Simulation summary

Li14Si3B3 (Pm) by PBE => magnetic moment per atom 0.00 μB per atom
Fr2RbMnO4 (P2_1/m) by r2SCAN+U => magnetic moment per atom 0.00 μB per atom
Fe2Cr3O8 (C2/m) by r2SCAN+U => magnetic moment per atom 0.15 μB per atom
CuZn3BS5 (P1) by HSEsol => magnetic moment per atom 0.00 μB per atom
YSi (yttrium monosilicide) (Fm-3m) by PBE => magnetic moment per atom 0.00 μB per atom
ilmenite-type silver bismuthate by r2SCAN => magnetic moment per atom 0.00 μB per atom
AuGaBi (P4/nmm) by PBE => magnetic moment per atom 0.00 μB per atom
Tl2Pb7S10 (R3m) by r2SCAN => magnetic moment per atom 0.00 μB per atom
KLaScOsO6 (P1) by r2SCAN => magnetic moment per atom 0.00 μB per atom
MoNCl3 (P42nm) by rev-vdW-DF2 => magnetic moment per atom 0.00 μB per atom
Na2SnTaN3 (P6_3mc) by r2SCAN => magnetic moment per atom 0.00 μB per atom
Cu3FeSnS5 (C222) by r2SCAN => magnetic moment per atom 0.00 μB per atom